{"formula": "Ba8Pt3Ag2", "sg": "C2/m", "xc": "r2SCAN", "calculated E_gap [eV]": 0.00}
{"formula": "ZnZrNb2O8", "sg": "P2", "xc": "HSE06", "calculated E_gap [eV]": 4.86}
{"formula": "RaFe2Se3", "sg": "Pm", "xc": "HSE06", "calculated E_gap [eV]": 2.01}
{"formula": "GeVTe6", "sg": "C2/m", "xc": "HSE06", "calculated E_gap [eV]": 0.38}
{"formula": "W10O29", "sg": "P2/m", "xc": "HSE06", "calculated E_gap [eV]": 0.00}
{"formula": "CuHgPtO4", "sg": "Imma", "xc": "HSE06", "calculated E_gap [eV]": 1.89}
{"formula": "La6Mg23P", "sg": "Fm-3m", "xc": "r2SCAN", "calculated E_gap [eV]": 0.00}
{"formula": "Cd3Se2S", "sg": "Cc", "xc": "HSE06", "calculated E_gap [eV]": 1.69}
{"formula": "SbTe2", "sg": "P-3m1", "xc": "r2SCAN+rVV10", "calculated E_gap [eV]": 0.00}
{"formula": "SrV4O8", "sg": "C2/m", "xc": "HSE06", "calculated E_gap [eV]": 1.75}
{"formula": "LiMnTiO4", "sg": "C2/c", "xc": "HSE06", "calculated E_gap [eV]": 2.68}
{"formula": "Ac2FeSnO6", "sg": "P2_1/c", "xc": "HSE06", "calculated E_gap [eV]": 2.62}
{"formula": "Ba2NiPt4Sn3", "sg": "P-4m2", "xc": "HSE06", "calculated E_gap [eV]": 0.00}
{"formula": "CaMnRhGe2", "sg": "I-4m2", "xc": "HSE06", "calculated E_gap [eV]": 0.00}
{"formula": "C6H2Cl4", "sg": "P2_1/c", "xc": "HSE06", "calculated E_gap [eV]": 4.49}
{"formula": "tavorite LiFe(PO4)(OH)", "xc": "HSE06", "calculated E_gap [eV]": 4.01}
{"formula": "DyAuGe", "sg": "P6_3mc", "xc": "HSE06", "remark": "4f levels left out", "calculated E_gap [eV]": 0.00}
{"formula": "Rb2MgNiF6", "sg": "P4/mmm", "xc": "HSE06", "calculated E_gap [eV]": 6.51}
{"formula": "Tl4GeSiS6", "sg": "P1", "xc": "HSE06", "calculated E_gap [eV]": 2.38}
{"formula": "KBS4O12Cl4", "sg": "Cc", "xc": "r2SCAN", "calculated E_gap [eV]": 5.40}
{"formula": "K2LiSbBr6", "sg": "R-3", "xc": "HSE06", "calculated E_gap [eV]": 3.37}
{"formula": "RbFeZrS3", "sg": "Cmcm", "xc": "HSE06", "calculated E_gap [eV]": 0.00}
{"formula": "Na2Ba6Nb2O9(PO4)2", "sg": "P-3m1", "xc": "HSE06", "calculated E_gap [eV]": 4.68}
{"formula": "LaAg(SeO4)2", "sg": "P-3m1", "xc": "HSE06", "calculated E_gap [eV]": 4.62}